CdAg12Ca5Te12 (P-31m)
functional: HSEsol
ΔE_f: -0.73 eV per atom

RuIrSn8 (C222), (010) surface
functional: the study of adsorption in HSE06+D4 (starting from r2SCAN's structures)
E_ads of CH3 (HSE06+D4): 0.33 eV